First-principles data

| Formula | Space group | System | Functional | Remark | Equilibrium activation energy Q for diffusion via Nb vacancies in the Nb-rich limit, measured from its lowest-energy site [eV] | Equilibrium activation energy for diffusion by the Nb vacancy mechanism, relative to its most stable site (N-rich limit) [eV] |
|---|---|---|---|---|---|---|
| Nb4N3 | I4/mmm, No. 139 | Cu dissolved, Δμ_i ≤ 0 and vacancy E_f ≥ 0 as the only bounds on the rich limits, no limits from other compounds | DFT (r2SCAN) | this method missed its lab check | 4.99 | 3.36 |
| Nb2N | P-31m | dissolved Si, rich limits set by the pure elements or spontaneous vacancies, ignoring other compounds | optB86b-vdW on r2SCAN geometries | the same calculation in r2SCAN missed its lab check | 6.36 | 3.78 |